First-principles data

crystal & symmetry & system & method & remark & result \\
\hline
Al2 In1 N6 Sc3 & P-3m1, #164 & - & TASK & - & hole conductivity effective mass (directional harmonic mean) 0.666 mₑ \\
Sc2NiAs & Amm2 & -2% biaxial strain in the (001) plane & DFT (PBEsol) & without LO-TO splitting & top zone-centre optical mode 285 cm-1 \\